Compound  Space group  Case  Functional  Remark  Result
W$_4$S$_4$Te$_3$Se  Cm  -0.8% [010] uniaxial strain  r2SCAN+D3(BJ)  -  maximum distance from W to its first-shell neighbors 2.698 angstrom; strain averaged over the two transverse directions 0.142 %
tungsten iridium oxide WIrO$_4$  Cmmm  under biaxial strain of +1% in the (100) plane  r2SCAN meta-GGA  -  maximum distance from W to its first-shell neighbors 2.027 angstrom; strain component in the direction normal to (100) -0.516 %
intermetallic TaWCo$_6$  Pmm2  under biaxial strain of +1% in the (001) plane  DFT (PBEsol)  -  maximum distance from W to its first-shell neighbors 2.571 angstrom; strain component in the direction normal to (001) -0.819 %
molybdenum tungsten sulfide MoW$_3$S$_8$  Imm2  -  r2SCAN+D3(BJ)  -  maximum distance from W to its first-shell neighbors 2.405 angstrom
CrB-type tungsten monoboride  -  +0.8% [010] uniaxial strain  r2SCAN meta-GGA  -  maximum distance from W to its first-shell neighbors 2.506 angstrom; strain averaged over the two transverse directions -0.267 %
W2Mo2NbCrC6  Cm  -1.2% biaxial strain in the (001) plane  r2SCAN meta-GGA  -  maximum distance from W to its first-shell neighbors 2.181 angstrom; strain component in the direction normal to (001) 0.839 %
tungsten molybdenum oxide W$_3$MoO$_{12}$  Pmmm  under biaxial strain of -0.8% in the (010) plane  r2SCAN meta-GGA  -  maximum distance from W to its first-shell neighbors 1.903 angstrom; strain component in the direction normal to (010) 0.623 %
intermetallic Ta$_3$W$_{13}$  Amm2  -2% [010] uniaxial strain  r2SCAN meta-GGA  -  maximum distance from W to its first-shell neighbors 2.806 angstrom; strain averaged over the two transverse directions 0.652 %
intermetallic Ta$_3$Ti$_2$W$_3$  Immm  +1.6% [001] uniaxial strain  r2SCAN meta-GGA  -  maximum distance from W to its first-shell neighbors 2.833 angstrom; strain averaged over the two transverse directions -0.485 %
chromium tungsten nitride CrWN$_2$  Pmm2  under biaxial strain of +0.8% in the (001) plane  r2SCAN meta-GGA  -  maximum distance from W to its first-shell neighbors 2.150 angstrom; strain component in the direction normal to (001) -0.490 %
intermetallic TaWIr$_3$Co$_3$  Amm2  under 10 GPa  r2SCAN meta-GGA  -  maximum distance from W to its first-shell neighbors 2.736 angstrom; volume change -3.117 %
intermetallic WAg$_2$Ni$_2$  C2/m  under biaxial strain of -2% in the (001) plane  r2SCAN meta-GGA  -  maximum distance from W to its first-shell neighbors 3.206 angstrom
yttrium tungsten oxide YWO$_4$  Cmmm  under biaxial strain of +3% in the (010) plane  r2SCAN meta-GGA  -  maximum distance from W to its first-shell neighbors 2.072 angstrom; strain component in the direction normal to (010) -1.442 %
ditungsten pentoxide (W$_2$O$_5$)  C2/c  under biaxial strain of -2% in the (001) plane  r2SCAN meta-GGA  -  maximum distance from W to its first-shell neighbors 2.099 angstrom; strain component in the direction normal to (001) 2.329 %
MoW$_3$Se$_4$Te$_4$  Pm  under biaxial strain of -1.5% in the (001) plane  r2SCAN+D3(BJ)  -  maximum distance from W to its first-shell neighbors 2.851 angstrom; strain component in the direction normal to (001) 1.341 %
NbWCN  Pm  -0.5% biaxial strain in the (001) plane  r2SCAN meta-GGA  -  maximum distance from W to its first-shell neighbors 2.103 angstrom; strain component in the direction normal to (001) 0.384 %
tungsten molybdenum vanadium carbide WMo$_3$VC$_5$  Amm2  -1% [001] uniaxial strain  r2SCAN meta-GGA  -  maximum distance from W to its first-shell neighbors 2.186 angstrom; strain averaged over the two transverse directions 0.240 %
β-tungstic oxide  Pbcn  under biaxial strain of -3% in the (001) plane  HSE06 hybrid DFT  -  maximum distance from W to its first-shell neighbors 2.177 angstrom
intermetallic WCr$_{10}$  C2/m  under biaxial strain of +0.5% in the (010) plane  r2SCAN meta-GGA  -  maximum distance from W to its first-shell neighbors 2.929 angstrom; strain component in the direction normal to (010) -0.273 %
intermetallic Nb$_2$WMo$_4$  Fmm2  +3.6% [010] uniaxial strain  r2SCAN meta-GGA  -  maximum distance from W to its first-shell neighbors 3.268 angstrom; strain averaged over the two transverse directions -1.142 %
γ-tungsten oxide (W$_{18}$O$_{49}$)  -  under biaxial strain of +1.5% in the (001) plane  r2SCAN meta-GGA  -  maximum distance from W to its first-shell neighbors 2.129 angstrom; strain component in the direction normal to (001) -0.988 %
tristrontium tungstate (Sr$_3$WO$_6$)  C2/m  under biaxial strain of +1% in the (010) plane  HSE06 hybrid DFT  -  maximum distance from W to its first-shell neighbors 1.934 angstrom; strain component in the direction normal to (010) -0.799 %
WAlO4  Immm  at 20 GPa  r2SCAN meta-GGA  doubtful: the cells may differ in a second way, such as a distortion that only some of them made, so their differences needn't come from the stated change  maximum distance from W to its first-shell neighbors 2.030 angstrom; volume change -7.373 %
Sr2LaWO6  C2/m  -0.5% biaxial strain in the (001) plane  r2SCAN meta-GGA  -  maximum distance from W to its first-shell neighbors 1.975 angstrom; strain component in the direction normal to (001) 0.572 %
intermetallic W$_3$Mo$_2$  Fmmm  +0.75% [001] uniaxial strain  r2SCAN meta-GGA  -  maximum distance from W to its first-shell neighbors 2.751 angstrom; strain averaged over the two transverse directions -0.224 %
hafnium tungsten nitride Hf$_2$W$_2$N$_3$  Imm2  -  r2SCAN meta-GGA  -  maximum distance from W to its first-shell neighbors 2.323 angstrom
intermetallic MoW$_6$  C2/m  under 12 GPa  r2SCAN meta-GGA  -  maximum distance from W to its first-shell neighbors 2.719 angstrom; volume change -3.489 %